Q: What does MACE-MPA-0 (machine-learned potential) give for Co3Cu5Pt (Fmm2)?
A: The formation energy is 0.07 eV per atom.

Task: estimate the LDA result for the (101) surface of ZrAu (P4/nmm) (12.2 Å film) (remark: doubtful: it includes the strain energy of another functional's geometry).
Answer: surface energy per unit area 2.17 J/m^2

Q: What does r2SCAN+rVV10 give for a neutral vacancy on the tin sublattice (V_Sn) (2-fold site) in Ge2SSn2Te3 (Pm) (32 atoms per supercell, pure elements as reference)?
A: The formation energy E_f is 1.73 eV.

Task: estimate the r2SCAN result for a neutral manganese-on-gold antisite (Mn_Au) in Au2GaMn (Fm-3m) (32-site supercell).
Answer: DOS within ~0.4 eV of EF 0.356 states/eV per atom, spin polarization ratio near the Fermi energy -24.22 %, total spin magnetic moment of the cell 38.04 Bohr magnetons and maximum atom-resolved spin moment 4.262 Bohr magnetons

Q: What does r2SCAN give for an arsenic-on-phosphorus substitution (As_P) (site 3 of 3) in Al2Ga6N5P3 (Cm) (substitution level 1/6)?
A: The lattice parameter along the a axis is 12.81 Å, the lattice parameter b is 3.418 Å, the lattice constant c is 11.82 Å, the avg. dopant–NN distance (4 neighbors) is 2.296 Å and the volumetric strain based on volume per atom is 0.868 %.

Task: estimate the HSE06 result for an arsenic-on-selenium substitution (As_Se) (next to 1 Mo and 2 Ti) in a sheet of MoSe4Ti (doped with 6.25% arsenic).
Answer: work function φ 5.48 eV

Task: estimate the r2SCAN result for LuScNb2O8 (P2).
Answer: conduction-band effective mass 2.08 mₑ

Task: estimate the PBEsol+DMFT result for a 2D slab of Cu2MoSe4 (P-42m) (2 monolayers).
Answer: calculated band-gap energy 1.02 eV

Q: What does PBEsol give for Ba substituting for Ti (site 2 of 2) in D024 TiPd3 (P63/mmc) (1 in 12)?
A: The substitution energy is 2.03 eV.

Task: estimate the r2SCAN result for the Mn2O8WZr(100) surface (Cmmm) (9.7 Å thick film) (remark: not the ground state).
Answer: surface energy per unit area 1.40 J/m^2

Q: What does optB88-vdW give for the GaRu2W(110) surface (P4/mmm) (4.2 Å thick film) (remark: doubtful: it includes the strain energy of another functional's geometry)?
A: The surface energy per unit area is 2.18 J/m^2.

Q: What does HISS give for HfN3Ti2 (P-1)?
A: The DOS within ~0.4 eV of EF is 0.324 states/eV per atom.

Q: What does HSE06 give for a (100)-oriented film of Sb3Sc2Y (slab thickness ca. 8 Å, Miller indices {110} in the underlying cubic lattice, Lu substitution at the outermost Y positions)?
A: The work function φ is 4.14 eV.

Task: estimate the r2SCAN result for Ag2Se8Sn3 (C2/m).
Answer: volume per atom 26.2 A^3/atom

Task: estimate the r2SCAN+D3(BJ)-ATM result for a neutral fluorine interstitial (F_i) in Ag5F8In (I-4) (28-site supercell).
Answer: total spin magnetic moment of the cell 0.999 Bohr magnetons and maximum atom-resolved spin moment 0.333 Bohr magnetons

Task: estimate the MACE-MPA-0 (machine-learned potential) result for Co4CuSe8 (F-43m).
Answer: frequency of the lowest Γ-point optical mode (negative values denote imaginary frequencies) 90.86 cm⁻¹